First-principles data

PBEsol gives the Sc2SbSe(0 0 1) surface (space group Pnma) (20.2 Å film) a surface formation energy of 1.4 J/m2. HSE06 gives the Rh5Ir4(1 1 0) surface (space group I4/mmm) (11.4 Å film) (remark: doubtful: it includes the strain energy of another functional's geometry) a surface formation energy of 3.2 J/m2. PBEsol+D3(BJ) gives the CuBSSe(0 1 0) surface (space group Cc) (14.4 Å film) (remark: doubtful: it includes the strain energy of another functional's geometry) a surface formation energy of 0.9 J/m2. PBEsol gives the Zn3CoTi4(1 1 0) surface (space group P4/mmm) (6.4 Å film) a surface formation energy of 2.0 J/m2. PBEsol gives the Cu2GeSSe2(1 0 0) surface (space group Cmc21) (5.8 Å film) a surface formation energy of 0.3 J/m2. optB88-vdW gives the ordered Ta0.5Nb1.5CN(11-20) surface (space group P-6m2) (7.5 Å film) (remark: doubtful: it includes the strain energy of another functional's geometry) a surface formation energy of 3.2 J/m2. HSE06 gives the LaC8(10-11) surface (space group P6/mmm) (12.7 Å film) (remark: doubtful: it includes the strain energy of another functional's geometry) a surface formation energy of 1.4 J/m2. LDA predicts that the Al2Ta4CN(11-20) surface (space group P-3m1) (6.0 Å film) (remark: doubtful: it includes the strain energy of another functional's geometry) has a surface formation energy of 3.0 J/m2. PBEsol+D3(BJ) predicts that the Al2Ga3NP4(0 1 0) surface (space group Cm) (5.6 Å film) (remark: doubtful: it includes the strain energy of another functional's geometry) has a surface formation energy of 1.3 J/m2. PBEsol predicts that the CdRb2SbH(0 1 0) surface (space group P21/m) (4.7 Å film) has a surface formation energy of 0.3 J/m2. PBEsol gives the Ga2ZnPdLa(1 0 0) surface (space group I-4m2) (4.3 Å film) a surface formation energy of 1.2 J/m2. PET-OMat-S+D3(BJ) (machine-learned potential) predicts that the Cu2SiTe3(0 1 0) surface (space group Fdd2) (12.5 Å film) has a surface formation energy of 0.6 J/m2. HSEsol predicts that the Nb2BaO6(1 0 0) surface (space group Pbam) (12.1 Å film) (remark: doubtful: it includes the strain energy of another functional's geometry) has a surface formation energy of 0.8 J/m2. PBEsol gives the (0001) surface of hexagonal YH3O3 (space group P63/m) (8.7 Å film) a surface formation energy of 0.7 J/m2. EAM (force field) gives the W2TaTi(1 1 0) surface (space group F-43m) (6.7 Å film) a surface formation energy of 2.1 J/m2. LDA gives the TaZrSi(0 0 1) surface (space group I4/mmm) (21.9 Å film) (remark: doubtful: it includes the strain energy of another functional's geometry) a surface formation energy of 2.0 J/m2.